Relaxed structures from a DFT study of these cases:
- F on N's site with added H near the interface of Si3N4 on the polar faces of GaN
- F on N's site near the interface of Si3N4 on the polar faces of GaN

They can include metastable forms and reference structures, such as a clean host or a free molecule. Learned potentials proposed many of the starting structures, and made any amorphous part.

A periodic cell (FGa75H22N145Si50, net moment 1 μB), relaxed in r2SCAN:
293
Lattice="11.4786 0 0 -0.4415 11.4701 0 -0.2932 -0.2245 23.9293" pbc="T T T"
H 7.241 10.317 0.02
N 10.176 1.237 0.441
N 0.054 6.633 0.535
N 9.199 4.407 0.68
N 1.706 0.442 0.827
N 7.011 1.974 0.795
N 3.86 2.721 0.832
N 0.781 3.572 0.83
N 6.152 4.986 0.754
N 2.19 8.865 0.818
N 10.556 9.644 0.77
N 4.322 11.099 0.781
N 3.083 5.784 0.853
N 8.322 7.361 0.919
N 5.286 8.084 0.888
N 7.432 10.412 1.006
Ga 8.754 2.508 1.254
Ga 10.153 7.847 1.335
Ga 9.247 10.979 1.308
Ga 3.39 0.91 1.45
Ga 0.421 1.685 1.352
Ga 5.712 3.182 1.409
Ga 10.966 4.879 1.411
Ga 4.776 6.268 1.413
Ga 1.808 7.037 1.351
Ga 0.862 10.191 1.369
Ga 6.547 0.284 1.45
Ga 2.604 4.095 1.456
Ga 7.864 5.567 1.455
Ga 3.939 9.344 1.488
Ga 7.018 8.622 1.555
N 0.372 1.753 3.324
N 8.812 2.524 3.271
N 10.98 4.842 3.33
N 1.717 7.102 3.333
N 10.125 7.861 3.295
N 0.836 10.138 3.341
N 9.234 10.953 3.285
N 6.554 0.211 3.401
N 3.493 0.965 3.397
N 5.675 3.281 3.369
N 2.59 4.017 3.398
N 7.893 5.564 3.374
N 4.841 6.33 3.385
N 3.934 9.375 3.406
N 7.023 8.626 3.457
Ga 1.699 0.465 3.974
Ga 10.107 1.252 3.981
Ga 7.028 2.012 3.96
Ga 3.923 2.752 4.023
Ga 0.821 3.522 3.982
Ga 9.223 4.288 3.99
Ga 6.129 5.048 4.036
Ga 3.048 5.821 3.975
Ga -0.03 6.615 3.992
Ga 8.371 7.348 4.011
Ga 2.142 8.876 4.002
Ga 10.55 9.664 3.954
Ga 7.474 10.437 4.007
Ga 4.362 11.172 4.046
Ga 5.255 8.097 4.063
N 1.703 0.481 5.942
N 10.104 1.246 5.944
N 7.018 2.007 5.928
N 0.826 3.526 5.934
N 9.221 4.305 5.948
N 3.046 5.825 5.94
N -0.041 6.597 5.93
N 8.369 7.365 5.948
N 2.15 8.897 5.947
N 10.547 9.676 5.906
N 3.926 2.767 5.972
N 6.149 5.06 5.984
N 5.258 8.116 6
N 7.47 10.425 5.961
N 4.36 11.18 5.986
Ga 6.576 0.225 6.591
Ga 3.461 0.986 6.603
Ga 0.391 1.752 6.608
Ga 8.772 2.511 6.576
Ga 5.694 3.271 6.607
Ga 2.592 4.041 6.581
Ga 11.002 4.81 6.567
Ga 7.91 5.605 6.621
Ga 4.805 6.321 6.609
Ga 1.729 7.109 6.567
Ga 10.132 7.901 6.567
Ga 7.044 8.631 6.603
Ga 3.913 9.392 6.595
Ga 0.826 10.172 6.595
Ga 9.235 10.931 6.597
N 8.757 2.516 8.529
N 2.582 4.037 8.538
N 11.015 4.811 8.517
N 1.734 7.119 8.505
N 10.185 7.948 8.483
N 3.905 9.388 8.531
N 6.56 0.213 8.551
N 3.453 0.991 8.553
N 0.39 1.753 8.582
N 5.684 3.275 8.56
N 7.926 5.655 8.584
N 4.802 6.32 8.559
N 7.049 8.628 8.56
N 0.841 10.181 8.559
N 9.23 10.935 8.555
Ga 9.227 4.32 9.072
Ga -0.034 6.625 9.106
Ga 5.257 8.126 9.114
Ga 10.088 1.251 9.185
Ga 6.992 1.994 9.19
Ga 3.896 2.77 9.199
Ga 0.84 3.534 9.228
Ga 6.167 5.069 9.21
Ga 3.005 5.82 9.154
Ga 2.144 8.889 9.196
Ga 7.462 10.418 9.175
Ga 4.326 11.171 9.157
Ga 1.711 0.467 9.258
Ga 8.472 7.456 9.315
Ga 10.575 9.712 9.26
N 9.261 4.285 11.004
N -0.102 6.659 11.027
N 10.033 1.268 11.126
N 5.877 4.917 11.096
N 2.887 5.829 11.105
N 5.204 8.129 11.055
N 7.433 10.402 11.139
N 4.262 11.13 11.092
N 1.671 0.432 11.229
N 6.957 1.945 11.176
N 3.787 2.712 11.155
N 0.806 3.541 11.232
H 8.595 5.02 11.235
N 2.125 8.866 11.159
N 10.574 9.79 11.293
F 7.483 6.767 11.445
Ga 4.636 6.353 11.554
Ga 9.947 7.935 11.556
Ga 6.457 0.133 11.739
Ga 8.731 2.553 11.718
Ga 5.543 3.142 11.728
Ga 10.979 4.902 11.652
Ga 6.963 8.628 11.708
Ga 3.893 9.345 11.736
Ga 0.328 1.721 11.834
Ga 1.604 7.106 11.791
Ga 9.142 11.003 11.845
Ga 3.421 0.94 11.85
Ga 2.577 4.067 11.907
Ga 0.896 10.121 11.997
Ga 6.727 5.372 12.781
H 3.718 1.005 13.428
H 0.204 1.515 13.372
N 5.06 6.266 13.504
N 9.987 7.83 13.528
N 8.941 2.957 13.561
N 5.799 3.765 13.579
N 10.789 5.208 13.582
N 7.022 8.362 13.605
N 5.668 11.166 13.553
N 1.396 7.136 13.721
N 4.029 8.746 13.747
N 2.962 4.363 13.782
N 9.055 -0.04 13.912
N 8.119 5.818 13.868
H -0.009 4.55 14.002
N 1.549 9.812 13.957
Si 9.183 4.561 14.133
H 4.189 9.7 14.105
H 6.372 3.188 14.184
Si -0.231 6.861 14.221
Si 8.443 7.494 14.171
Si 5.493 7.778 14.192
Si 4.553 4.779 14.304
H 0.47 2.632 14.433
H 9.37 10.947 14.446
Si 2.367 8.343 14.479
Si 5.474 0.981 14.589
Si 7.005 11.061 14.605
Si 8.807 1.68 14.693
N 0.579 3.379 15.126
N 7.215 1.281 15.185
Si 2.206 3.889 15.243
Si 0.896 10.58 15.262
N 1.505 0.786 15.514
N 10.677 10.599 15.701
N 3.395 2.679 15.788
N 9.249 4.279 15.787
N 10.095 1.802 15.888
N 5.712 7.651 15.894
N 8.519 7.93 15.867
N 4.59 0.258 15.975
N 4.699 4.835 16.037
N -0.379 6.796 15.988
N 6.617 10.148 15.98
Si 10.656 3.412 16.175
N 2.824 8.033 16.162
Si -0.118 0.766 16.282
Si 3.01 1.132 16.29
H 9.105 5.082 16.385
N 1.967 5.232 16.384
Si 7.066 8.572 16.477
Si 4.562 3.306 16.905
Si 9.838 7.593 16.905
Si 4.389 7.885 16.908
N 1.321 10.018 16.908
H 6.41 1.97 17
Si 5.275 10.779 16.982
Si 0.513 5.738 17.131
Si 3.458 5.359 17.194
Si -0.33 10.179 17.323
N -0.364 4.181 17.61
Si 2.532 9.137 17.618
N 4.282 9.487 17.61
N 5.702 2.305 17.658
H 6.833 6.035 17.834
N 2.584 1.34 17.927
N -0.132 0.299 18.012
N 10.344 8.899 17.97
N 3.535 3.954 18.15
N 9.419 6.424 18.077
N 4.083 6.654 18.095
N 6.867 0.086 18.189
N 7.113 8.732 18.182
H 2.012 0.615 18.332
N 0.625 6.728 18.572
H 8.752 2.127 18.666
Si 7.951 5.979 18.79
Si 2.695 2.715 18.923
Si 7.393 10.334 18.9
Si 10.086 3.869 19.041
Si 5.92 1.26 19.134
N 9.661 2.189 19.117
N 8.378 4.411 19.323
N 2.111 8.828 19.348
Si 10.376 0.669 19.427
Si 10.588 6.496 19.364
N 8.997 10.652 19.521
Si 6.518 8.097 19.742
Si 10.133 9.28 19.667
Si 4.295 6.253 19.824
N 4.988 -0.085 19.947
Si 1.62 7.244 19.937
N 1.325 3.013 19.959
N 3.84 2.281 20.103
N 10.948 4.961 20.068
N 5.446 4.884 20.154
N 6.42 2.462 20.339
N 2.581 5.832 20.258
N 7.52 6.832 20.254
N 9.92 7.747 20.32
N 4.908 7.893 20.284
N 6.653 9.729 20.332
Si 7.138 4.024 20.424
N 2.157 0.303 20.509
Si 1.144 4.635 20.606
N -0.013 9.873 20.629
Si 1.733 10.047 20.596
Si 4.918 3.351 20.744
Si 3.791 0.725 20.791
Si 4.796 9.72 20.809
N 11.006 0.927 21.137
Si 1.149 1.586 21.052
H -0.369 10.692 21.137
Si 8.716 7.35 21.474
H 0.195 8.217 21.52
N 0.727 7.348 21.555
N 3.155 9.864 21.684
Si 7.279 10.078 21.926
N 8.382 0.27 22.152
N 7.383 4.284 22.164
N 0.794 4.818 22.315
N 8.226 8.727 22.321
N 4.539 3.625 22.401
N 9.568 6.01 22.361
N 5.546 10.135 22.411
H 7.584 0.806 22.515
N 4.097 0.932 22.466
Si 9.82 1.252 22.503
N 1.695 2.293 22.533
N 10.139 3.026 22.517
H 5.518 6.111 22.548
Si -0.142 6.225 22.645
Si 8.987 4.384 22.833
Si 5.807 4.715 22.934
Si 3.449 2.4 23.041
Si 0.4 3.344 23.039
Si 4.069 10.823 22.962
H 1.962 8.641 23.726
H 10.189 9.404 23.678
H 7.969 7.295 23.838
H 5.031 7.913 23.798

A periodic cell (FGa75H22N145Si50, net moment 1 μB), relaxed in r2SCAN:
293
Lattice="11.4786 0 0 -0.4415 11.4701 0 -0.2932 -0.2245 23.9293" pbc="T T T"
H 7.233 10.29 0.019
N 10.159 1.226 0.431
N 0.031 6.628 0.538
N 9.18 4.402 0.679
N 1.681 0.429 0.83
N 6.987 1.961 0.779
N 3.833 2.711 0.833
N 0.758 3.562 0.831
N 6.128 4.978 0.759
N 2.162 8.854 0.823
N 10.535 9.63 0.775
N 4.297 11.088 0.776
N 3.051 5.774 0.851
N 8.299 7.353 0.923
N 5.261 8.077 0.886
N 7.412 10.399 1.006
Ga 8.733 2.492 1.24
Ga 10.131 7.836 1.344
Ga 9.229 10.969 1.306
Ga 6.525 0.272 1.439
Ga 3.365 0.898 1.449
Ga 0.398 1.675 1.353
Ga 5.687 3.165 1.397
Ga 10.948 4.873 1.413
Ga 4.745 6.26 1.402
Ga 1.781 7.028 1.361
Ga 0.836 10.18 1.379
Ga 2.578 4.086 1.459
Ga 7.842 5.558 1.455
Ga 3.91 9.336 1.485
Ga 6.993 8.611 1.558
N 0.351 1.741 3.33
N 8.789 2.498 3.254
N 10.965 4.832 3.332
N 1.686 7.09 3.347
N 10.099 7.845 3.31
N 9.216 10.936 3.287
N 6.525 0.196 3.392
N 3.466 0.945 3.398
N 5.644 3.254 3.355
N 2.564 4.004 3.402
N 7.867 5.547 3.378
N 4.803 6.317 3.372
N 3.901 9.364 3.404
N 0.808 10.122 3.355
N 6.995 8.611 3.464
Ga 7.007 1.995 3.948
Ga 1.674 0.449 3.981
Ga 10.086 1.235 3.98
Ga 3.891 2.732 4.018
Ga 0.797 3.508 3.993
Ga 9.211 4.258 3.96
Ga 6.085 5.024 3.997
Ga 3.015 5.807 3.98
Ga -0.057 6.6 4.009
Ga 8.346 7.333 4.012
Ga 5.216 8.081 4.045
Ga 2.114 8.862 4.017
Ga 10.525 9.647 3.968
Ga 7.453 10.432 3.993
Ga 4.337 11.156 4.047
N 10.09 1.22 5.949
N 6.999 1.988 5.922
N 9.22 4.259 5.911
N 6.086 5.024 5.939
N 10.525 9.647 5.937
N 7.451 10.423 5.95
N 1.68 0.458 5.956
N 3.888 2.741 5.971
N 0.802 3.514 5.953
N 3.013 5.809 5.95
N -0.072 6.583 5.964
N 8.331 7.338 5.973
N 5.21 8.095 5.984
N 2.122 8.876 5.971
N 4.336 11.159 5.994
Ga 7.865 5.508 6.494
Ga 6.977 8.645 6.537
Ga 6.551 0.213 6.588
Ga 3.437 0.964 6.612
Ga 0.375 1.734 6.618
Ga 8.757 2.483 6.572
Ga 5.657 3.235 6.578
Ga 2.568 4.026 6.595
Ga 10.973 4.79 6.587
Ga 4.774 6.301 6.596
Ga 1.705 7.089 6.596
Ga 10.109 7.882 6.582
Ga 3.883 9.374 6.609
Ga 0.805 10.156 6.62
Ga 9.214 10.914 6.604
N 7.852 5.504 8.43
N 8.749 2.492 8.532
N 5.647 3.225 8.534
N 1.698 7.1 8.548
N 6.981 8.643 8.507
N 6.542 0.195 8.556
N 3.439 0.967 8.572
N 0.387 1.74 8.598
N 2.567 4.03 8.561
N 10.978 4.807 8.553
N 4.783 6.297 8.556
N 10.076 7.911 8.584
N 3.888 9.36 8.556
N 0.813 10.157 8.6
N 9.217 10.916 8.573
Ga 8.29 7.31 8.83
Ga 9.195 4.29 9.106
Ga 6.101 4.997 9.142
Ga 5.226 8.09 9.15
Ga 10.087 1.238 9.187
Ga 6.982 1.979 9.178
Ga 3.878 2.75 9.208
Ga 0.823 3.527 9.242
Ga 3 5.81 9.198
Ga -0.071 6.615 9.153
Ga 2.129 8.871 9.229
Ga 7.449 10.415 9.173
Ga 4.314 11.148 9.17
Ga 1.705 0.457 9.286
Ga 10.549 9.706 9.306
F 7.667 6.897 10.65
N 9.177 4.35 11.044
N 10.073 1.272 11.129
N 6.042 4.909 11.109
N -0.102 6.697 11.083
N 5.271 8.071 11.097
N 7.445 10.447 11.146
N 4.28 11.107 11.116
N 6.986 1.972 11.158
N 3.854 2.758 11.171
N 0.806 3.57 11.243
N 2.989 5.824 11.151
N 2.158 8.853 11.193
N 1.744 0.483 11.284
N 10.655 9.874 11.351
H 8.705 8.303 11.532
Ga 6.475 0.177 11.713
Ga 8.776 2.553 11.695
Ga 10.94 4.911 11.657
Ga 4.781 6.263 11.708
Ga 5.61 3.167 11.787
Ga 7.735 5.355 11.799
Ga 1.675 7.078 11.828
Ga 6.974 8.706 11.764
Ga 3.94 9.298 11.761
Ga 3.505 0.982 11.861
Ga 0.354 1.748 11.856
Ga 2.584 4.072 11.929
Ga 10.252 8.079 11.859
Ga 9.155 11.042 11.884
Ga 1 10.176 12.036
H 0.191 1.557 13.393
N 6.11 -0.048 13.542
H 3.903 1.156 13.473
N 8.944 2.967 13.549
N 10.823 5.208 13.598
N 8.144 5.8 13.585
N 5.039 6.085 13.6
N 7.002 8.256 13.591
N 10.06 7.842 13.711
N 2.949 4.275 13.805
N 1.43 7.132 13.757
N 4.082 8.67 13.757
N 9.026 0.007 13.944
N 5.569 3.125 13.857
H 0.016 4.532 13.998
N 1.61 9.827 13.979
H 6.544 3.351 14.085
Si 9.192 4.579 14.086
H 4.297 9.606 14.137
Si 8.442 7.439 14.15
Si 5.504 7.59 14.206
Si -0.172 6.827 14.312
Si 4.559 4.634 14.355
Si 5.532 1.291 14.537
H 0.447 2.654 14.458
Si 2.41 8.341 14.499
H 9.329 10.984 14.489
Si 6.959 11.184 14.629
Si 8.816 1.724 14.715
N 0.553 3.393 15.161
N 7.227 1.378 15.256
Si 2.179 3.894 15.276
Si 0.904 10.594 15.263
N 1.515 0.803 15.504
N 10.676 10.633 15.68
N 3.373 2.72 15.845
N 9.21 4.34 15.75
N 4.642 0.424 15.903
N 10.086 1.835 15.909
N 5.706 7.636 15.912
N 8.477 7.84 15.861
N 6.597 10.162 15.925
N -0.368 6.768 16.044
N 4.717 4.816 16.084
Si 10.615 3.453 16.182
N 2.815 8.03 16.183
Si -0.111 0.797 16.28
Si 3.016 1.161 16.284
H 9.058 5.124 16.371
N 1.961 5.24 16.408
Si 7.048 8.578 16.449
Si 9.817 7.573 16.911
Si 4.387 7.914 16.913
N 1.297 10.024 16.905
Si 5.274 10.849 16.922
H 6.416 2.03 17.047
Si 4.545 3.322 16.977
Si 3.461 5.378 17.206
Si 0.513 5.73 17.178
Si -0.358 10.191 17.304
N 4.26 9.56 17.541
N 11.075 4.194 17.623
Si 2.519 9.157 17.612
N 5.699 2.336 17.711
H 6.819 6.034 17.838
N 2.588 1.341 17.928
N 10.312 8.906 17.945
N -0.148 0.31 18.001
N 9.403 6.423 18.096
N 4.08 6.68 18.106
N 6.86 0.106 18.17
N 3.507 3.984 18.195
N 7.095 8.754 18.157
H 2.046 0.601 18.346
N 0.613 6.731 18.604
H 8.733 2.128 18.665
Si 7.93 5.979 18.8
Si 2.675 2.719 18.936
Si 7.377 10.348 18.884
Si 5.918 1.261 19.149
N 9.639 2.192 19.122
Si 10.061 3.871 19.062
N 8.357 4.413 19.337
N 2.113 8.837 19.341
Si 10.363 0.674 19.422
Si 10.571 6.498 19.385
N 8.984 10.659 19.504
Si 6.507 8.114 19.726
Si 10.115 9.285 19.65
Si 4.285 6.262 19.832
N 4.98 -0.078 19.948
N 1.301 3.018 19.961
Si 1.613 7.256 19.954
N 3.818 2.287 20.117
N 10.93 4.962 20.082
N 5.434 4.887 20.165
N 2.575 5.847 20.277
N 7.502 6.849 20.251
N 9.902 7.76 20.323
N 4.899 7.911 20.276
N 6.643 9.744 20.319
N 6.404 2.46 20.364
Si 7.118 4.024 20.438
N 2.145 0.309 20.504
Si 1.129 4.64 20.618
N -0.024 9.879 20.6
Si 1.722 10.054 20.586
Si 3.778 0.728 20.794
Si 4.899 3.354 20.754
Si 4.783 9.727 20.805
N 10.991 0.926 21.13
Si 1.131 1.587 21.052
H -0.383 10.694 21.115
Si 8.697 7.363 21.477
H 0.172 8.224 21.525
N 0.71 7.358 21.565
N 3.14 9.868 21.676
Si 7.262 10.089 21.919
N 8.362 0.279 22.138
N 7.364 4.293 22.172
N 0.777 4.821 22.323
N 8.206 8.74 22.319
N 4.516 3.628 22.409
N 9.548 6.018 22.361
N 5.53 10.14 22.403
H 7.563 0.819 22.495
N 4.079 0.932 22.469
Si 9.804 1.25 22.498
N 1.675 2.293 22.532
N 10.12 3.027 22.512
H 5.493 6.112 22.556
Si -0.16 6.23 22.653
Si 8.969 4.388 22.836
Si 5.786 4.715 22.941
Si 3.426 2.398 23.043
Si 0.379 3.343 23.041
Si 4.051 10.821 22.96
H 1.926 8.626 23.73
H 10.172 9.389 23.683
H 7.949 7.285 23.842
H 5.01 7.911 23.796

A periodic cell (FGa75H22N145Si50, charge +2, net moment 1 μB), relaxed in r2SCAN:
293
Lattice="11.4786 0 0 -0.4415 11.4701 0 -0.2932 -0.2245 23.9293" pbc="T T T"
H 7.2 10.308 0.022
N 10.152 1.231 0.439
N 0.026 6.626 0.548
N 9.18 4.403 0.686
N 1.674 0.431 0.838
N 6.982 1.969 0.796
N 3.831 2.713 0.84
N 0.756 3.562 0.836
N 6.124 4.982 0.765
N 2.155 8.856 0.824
N 10.525 9.632 0.778
N 4.294 11.091 0.781
N 3.047 5.773 0.868
N 8.293 7.353 0.925
N 5.25 8.078 0.887
N 7.401 10.405 1.007
Ga 8.728 2.499 1.233
Ga 0.392 1.678 1.349
Ga 10.123 7.836 1.336
Ga 9.217 10.972 1.295
Ga 6.514 0.278 1.438
Ga 3.361 0.901 1.443
Ga 5.679 3.173 1.399
Ga 10.946 4.871 1.411
Ga 4.742 6.261 1.401
Ga 1.776 7.03 1.356
Ga 0.827 10.181 1.37
Ga 2.573 4.082 1.459
Ga 7.838 5.557 1.452
Ga 6.984 8.613 1.544
Ga 3.903 9.339 1.48
N 0.339 1.744 3.33
N 8.777 2.509 3.26
N 10.953 4.83 3.335
N 1.678 7.092 3.347
N 10.086 7.844 3.311
N 9.199 10.94 3.287
N 6.507 0.204 3.395
N 3.45 0.949 3.399
N 5.632 3.261 3.364
N 2.551 4.002 3.407
N 7.857 5.547 3.381
N 4.795 6.318 3.38
N 3.888 9.366 3.405
N 0.794 10.123 3.353
N 6.98 8.612 3.457
Ga 6.994 2.002 3.937
Ga 10.51 9.65 3.948
Ga 1.659 0.451 3.967
Ga 10.073 1.244 3.963
Ga 3.879 2.733 4.014
Ga 0.785 3.508 3.987
Ga 9.199 4.266 3.963
Ga 6.077 5.028 3.998
Ga 3.006 5.806 3.966
Ga -0.063 6.598 3.993
Ga 8.327 7.334 3.994
Ga 5.202 8.085 4.036
Ga 2.101 8.863 4.004
Ga 7.429 10.434 3.969
Ga 4.318 11.161 4.037
N 10.069 1.24 5.934
N 6.983 1.998 5.92
N 9.201 4.277 5.928
N 2.998 5.805 5.944
N -0.078 6.577 5.949
N 10.496 9.651 5.928
N 7.409 10.425 5.931
N 1.655 0.457 5.954
N 3.871 2.74 5.975
N 0.784 3.511 5.954
N 6.081 5.029 5.952
N 8.305 7.341 5.962
N 5.192 8.099 5.984
N 2.102 8.877 5.965
N 4.307 11.165 5.99
Ga 7.85 5.526 6.51
Ga 10.091 7.864 6.528
Ga 6.959 8.646 6.519
Ga 9.169 10.934 6.541
Ga 6.518 0.225 6.564
Ga 3.409 0.966 6.608
Ga 0.354 1.734 6.608
Ga 8.738 2.497 6.563
Ga 5.638 3.24 6.57
Ga 2.551 4.024 6.585
Ga 10.964 4.792 6.583
Ga 4.756 6.3 6.577
Ga 1.695 7.087 6.58
Ga 3.863 9.38 6.593
Ga 0.785 10.153 6.59
N 6.493 0.219 8.538
N 8.729 2.515 8.531
N 5.627 3.238 8.534
N 7.841 5.543 8.486
N 4.766 6.293 8.539
N 1.699 7.095 8.535
N 10.066 7.871 8.511
N 6.962 8.643 8.513
N 3.865 9.366 8.544
N 9.139 10.946 8.496
N 3.393 0.961 8.577
N 0.359 1.727 8.599
N 2.548 4.02 8.554
N 10.976 4.808 8.556
N 0.768 10.133 8.595
Ga 8.285 7.336 8.84
Ga 9.196 4.306 9.107
Ga 6.084 5.008 9.131
Ga -0.063 6.617 9.145
Ga 5.193 8.084 9.112
Ga 10.457 9.685 9.099
Ga 7.381 10.44 9.132
Ga 10.053 1.238 9.16
Ga 6.962 1.996 9.164
Ga 3.857 2.744 9.2
Ga 0.811 3.514 9.241
Ga 2.991 5.794 9.182
Ga 2.113 8.862 9.218
Ga 4.275 11.153 9.163
Ga 1.66 0.427 9.286
H 9.021 9.113 10.754
F 8.099 7.286 10.936
N 9.199 4.39 11.042
N 9.883 9.592 11.002
N 10.032 1.259 11.113
N 6.979 1.992 11.144
N 6.117 4.97 11.095
N 3.032 5.768 11.137
N -0.005 6.697 11.077
N 5.234 8.03 11.059
N 7.297 10.444 11.124
N 4.226 11.109 11.111
N 3.862 2.746 11.162
N 0.801 3.536 11.248
N 2.209 8.81 11.182
N 1.663 0.386 11.284
Ga 6.386 0.23 11.717
Ga 8.766 2.592 11.684
Ga 10.97 4.925 11.665
Ga 4.793 6.238 11.717
Ga 5.619 3.199 11.777
Ga 7.798 5.448 11.794
Ga 1.774 7.021 11.837
Ga 6.808 8.748 11.781
Ga 3.955 9.295 11.759
Ga 3.441 0.976 11.874
Ga 0.318 1.709 11.867
Ga 2.587 4.035 11.939
Ga 8.958 11.108 11.876
Ga 10.751 8.244 11.989
Ga 1.164 10.108 12.206
H 3.667 1.099 13.442
H 0.162 1.517 13.399
N 8.959 2.975 13.535
N 6.106 0.016 13.557
N 10.851 5.205 13.6
N 8.17 5.811 13.601
N 5.072 6.072 13.598
N 7.036 8.258 13.556
N 10.093 7.838 13.668
N 4.137 8.651 13.75
N 2.963 4.286 13.804
N 1.456 7.152 13.757
N 9.033 -0.006 13.904
N 5.583 3.119 13.862
H 0.036 4.52 14.008
H 6.561 3.364 14.065
Si 9.214 4.582 14.093
Si 8.479 7.454 14.134
H 4.339 9.585 14.143
N 1.772 9.845 14.067
Si 5.545 7.57 14.215
Si -0.142 6.812 14.327
Si 4.571 4.633 14.37
H 9.348 10.97 14.436
H 0.482 2.642 14.47
Si 2.479 8.314 14.538
Si 5.619 1.337 14.618
Si 6.971 11.19 14.627
Si 8.859 1.738 14.709
N 0.578 3.394 15.155
N 7.288 1.384 15.278
Si 2.201 3.9 15.285
Si 0.972 10.595 15.308
N 1.554 0.806 15.512
N 9.234 4.323 15.75
N 10.73 10.616 15.669
N 3.407 2.735 15.844
N 8.515 7.868 15.837
N 4.687 0.457 15.921
N 10.128 1.824 15.885
N 5.75 7.636 15.911
N 6.618 10.167 15.915
N -0.35 6.769 16.044
N 4.734 4.833 16.09
Si 10.645 3.445 16.187
N 2.862 8.005 16.203
Si -0.078 0.784 16.278
Si 3.049 1.18 16.295
H 9.067 5.096 16.384
N 1.976 5.247 16.408
Si 7.085 8.589 16.453
Si 9.835 7.577 16.914
Si 4.435 7.908 16.932
N 1.335 10.014 16.934
Si 5.303 10.857 16.939
Si 4.568 3.341 16.997
H 6.469 2.076 17.093
Si 3.473 5.392 17.217
Si 0.529 5.727 17.19
Si -0.33 10.183 17.312
N 4.292 9.561 17.539
N -0.382 4.191 17.626
Si 2.556 9.146 17.641
N 5.725 2.362 17.731
H 6.836 6.03 17.837
N 2.609 1.355 17.931
N 10.328 8.904 17.946
N -0.13 0.306 17.994
N 9.417 6.42 18.089
N 4.114 6.681 18.119
N 6.877 0.114 18.177
N 3.517 3.996 18.201
N 7.119 8.761 18.156
H 2.078 0.607 18.35
N 0.629 6.735 18.607
H 8.73 2.13 18.712
Si 7.945 5.976 18.802
Si 2.693 2.727 18.947
Si 7.396 10.355 18.893
N 9.661 2.191 19.113
Si 10.077 3.87 19.069
Si 5.927 1.266 19.168
N 8.374 4.412 19.344
Si 10.381 0.673 19.422
Si 10.585 6.498 19.386
N 2.14 8.83 19.356
N 9.003 10.66 19.504
Si 6.524 8.116 19.731
Si 10.13 9.284 19.655
Si 4.306 6.261 19.85
N 4.994 -0.082 19.953
N 1.321 3.019 19.972
Si 1.629 7.254 19.968
N 3.847 2.283 20.111
N 10.947 4.963 20.084
N 5.45 4.885 20.177
N 7.517 6.849 20.25
N 2.591 5.847 20.285
N 9.915 7.759 20.323
N 4.917 7.914 20.285
N 6.659 9.745 20.323
N 6.426 2.459 20.383
Si 7.132 4.028 20.447
N 2.159 0.31 20.505
Si 1.145 4.642 20.626
N -0.007 9.879 20.599
Si 1.738 10.055 20.594
Si 3.792 0.728 20.798
Si 4.917 3.351 20.768
Si 4.798 9.724 20.815
N 11.004 0.926 21.135
Si 1.144 1.586 21.058
H -0.368 10.693 21.115
Si 8.709 7.362 21.479
H 0.182 8.225 21.531
N 0.72 7.359 21.575
N 3.153 9.869 21.685
Si 7.276 10.087 21.925
N 8.373 0.28 22.136
N 7.369 4.3 22.182
N 0.786 4.822 22.331
N 8.22 8.738 22.327
N 4.521 3.631 22.417
N 9.557 6.017 22.365
N 5.544 10.143 22.412
H 7.566 0.827 22.458
N 4.088 0.935 22.474
Si 9.809 1.254 22.494
N 1.681 2.291 22.541
N 10.124 3.028 22.517
H 5.495 6.121 22.565
Si -0.155 6.229 22.655
Si 8.974 4.391 22.839
Si 5.788 4.723 22.943
Si 3.431 2.4 23.047
Si 0.384 3.343 23.043
Si 4.06 10.824 22.961
H 1.92 8.628 23.731
H 10.156 9.386 23.685
H 7.946 7.281 23.843
H 4.994 7.908 23.796
